1. L12 LuAl₃ (Pm3̄m), constrained to the LuGa₃ lattice: rev-vdW-DF2 density of states N(E) averaged over approximately EF ± 0.2 eV 0.336 states/eV per atom, G_VRH 62.22 GPa, isotropic Young's modulus in the Voigt–Reuss–Hill (VRH) scheme 146.9 GPa, elastic constant C11 158.8 GPa, elastic constant C12 35.53 GPa, elastic constant C44 62.60 GPa
2. TiNbAlC (P-3m1), +3.6% uniaxial strain along [0001]: LDA density of states N(E) averaged over approximately EF ± 0.2 eV 0.308 states/eV per atom
3. Pd3Ni3Mg2N2 (P4mm): r²SCAN density of states N(E) averaged over approximately EF ± 0.2 eV 0.603 states/eV per atom
4. Sn4SiGe3 (Cm): optB88-vdW density of states N(E) averaged over approximately EF ± 0.2 eV 0.102 states/eV per atom
5. RuCoAl₂ (Fm3̄m): r²SCAN density of states N(E) averaged over approximately EF ± 0.2 eV 0.372 states/eV per atom, average electron speed at the Fermi level 6.168 10⁵ m/s
6. NbMoS₄ (P6̄m2): LDA density of states N(E) averaged over approximately EF ± 0.2 eV 0.433 states/eV per atom
7. WTiV₂Si₄ (Pmm2): WC density of states N(E) averaged over approximately EF ± 0.2 eV 0.483 states/eV per atom
8. Cd₃SeTe₂ (P3̄m1), at p = 4.5 GPa: r2SCAN+rVV10 density of states N(E) averaged over approximately EF ± 0.2 eV 0.233 states/eV per atom